DFT results

Crystal; Symmetry; Functional; Result
Ag3AsLi3P; P3m1, no. 156; MACE-MPA-0 (machine-learned potential); cell volume per atom 17.2 Å³/atom
Bi; Im-3m; PET-OMat-S (machine-learned potential); energy relative to the R-3m phase 229.5 meV per atom